| Compound | Space group | Case | Theory | Result |
|---|---|---|---|---|
| Mg3 S1 Se7 Zn5 | Pm | -1.5% (010) biaxial strain | PET-OMat-S (machine-learned potential) | energy difference ΔE with respect to the unstrained lattice 3.334 meV atom⁻¹; half-trace of the in-plane stress tensor (compression negative) -1.462 GPa |
| Co2 Ni1 Si3 V3 | P3m1 | uniaxially strained by +1.6% along [11̄00], zero transverse strain | MACE-MPA-0 (machine-learned potential) | energy difference ΔE with respect to the unstrained lattice 2.072 meV atom⁻¹; uniaxial stress σ (positive in tension) 2.993 GPa |